Simulation summary

Task: estimate the HSE06 with spin–orbit coupling result for Si0.09375Ge0.90625/Cd0.0625Mg0.9375S0.75Se0.25 on GaAs(110).
Answer: barrier height for holes going from the first layer to the second layer 2.74 eV, calculated bandgap of the first layer 0.745 eV and calculated bandgap of the second layer 3.83 eV

Task: estimate the r2SCAN+rVV10 result for perovskite SrBiO3(011) with a hexagonal InGaO3(0001) overlayer.
Answer: work of interfacial separation 1.62 J m⁻², smallest cross-interface atomic separation 1.81 angstrom and interface dipole 1.12 eV

Q: What does r2SCAN+rVV10 with HSE06 band edges give for cubic BaZrO3(110) with a rhombohedral Ba2BiSbO6(11-20) overlayer?
A: The barrier height for holes going from the film to the substrate is 1.47 eV and the barrier height for electrons going from the substrate to the film is -0.511 eV.

Q: What does r2SCAN+rVV10 give for a bilayer with PdS2 on top of WTeSe?
A: The E_b is 16.7 meV/Å², the d_interlayer is 3.30 angstrom and the interface dipole is 0.00506 eV.

Q: What does r2SCAN meta-GGA give for SnGa4O8 (space group C2/m) (remark: the crystal is unstable)?
A: The reaction exothermicity with solid nickel is 0.09 eV per Ni atom.

Task: estimate the r2SCAN+rVV10 with HSE06 band edges result for a rutile IrO2(101)/orthorhombic Ag2O3(010) stack, lattice match 2 (remark: this method failed a lab check: a barrier's change between two metals on one substrate).
Answer: barrier height Φ_Bn 0.479 eV and barrier height Φ_Bp 1.22 eV

Q: What does r2SCAN+rVV10 with HSE06 band edges give for P4/mmm MnIr(110) on R-3 CrGeTe3(0001) (remark: this method failed a lab check: a barrier's change between two metals on one substrate)?
A: The barrier height Φ_Bn is 0.280 eV and the barrier height Φ_Bp is 0.380 eV.

Task: estimate the r2SCAN+rVV10 with HSE06 band edges result for α-Cr2O3(10-11) with a rhombohedral MgCO3(10-14) overlayer.
Answer: barrier height for holes going from the film to the substrate -1.92 eV and barrier height for electrons going from the substrate to the film 0.691 eV